{"compound": "otherwise H-covered Si(001)-2×1 with rebonded SB steps", "system": "reaction SiHCl3(g) → SiHCl2* + Cl* (dissociative adsorption) at two neighbouring rebonded atoms at a step's foot (bare Si and bare Si), 4.73 nm² cell", "method": "HSE06-D3(BJ)//r2SCAN+rVV10", "remark": "r2SCAN+rVV10 missed its lab check on barriers; a barrierless path may exist; a lower path may exist", "E_a from the adsorbed state [eV]": 0.34, "transition-state energy relative to the separated reactants [eV]": -0.24, "reverse barrier height E_b,rev [eV]": 2.48, "maximum uphill energy along the reaction pathway, from any state to any later one [eV]": 0.34}
{"compound": "amorphous SiO₂ film surface with an areal OH density of 4.1/nm²", "system": "reaction C4H12NSi* + H2O → C4H13NOSi + H* at a full inhibitor layer of bis(dimethylamino)dimethylsilane (bound by SiMe2(NMe2)2 + H* → SiC4H12N* + C2H7N; 2.1 per nm²), lateral cell area: 1.45 nm²", "method": "r2SCAN+rVV10", "remark": "this method missed its lab check on layers' densities and losses; one patch of a glass that a learned potential made; the slab has a lower form", "activation barrier relative to the adsorbed state [eV]": 1.59, "transition-state energy relative to the separated reactants [eV]": 0.86, "reaction energy from the separated reactants to the adsorbed products [eV]": -0.15, "reaction energy to the fully separated products, referenced to the separated reactants [eV]": 0.44, "ΔE_des (gaseous product) [eV]": 0.59}